DFT results

formula & symmetry & case & method & remark & E_form [eV] \\
\hline
Co3Ni5 & P2/m & neutral C interstitial, 32-atom cell, Ni-rich & GGA-PBEsol & - & 0.7 \\
hexagonal Zn3Zr & P63/mmc & neutral Zr monovacancy, 24-atom supercell, Zn-rich conditions & HSE06 hybrid DFT & doubtful: it includes the strain energy of another functional's geometry & 0.9 \\